Calculated properties

[hybrid DFT (HSE06)] CuBO2 in I-42d, (110) surface, 15.2 Å film: mean distance to the nearest neighbour = 1.609 Å, distance between the film's outermost nuclei = 14.61 Å, shortest distance between two atoms = 1.329 Å
[DFT (r2SCAN)] IrPtNi3Al5 (110) surface in P4mm, film thickness 6.2 Å: mean distance to the nearest neighbour = 2.475 Å, distance between the film's outermost nuclei = 4.603 Å, shortest distance between two atoms = 2.371 Å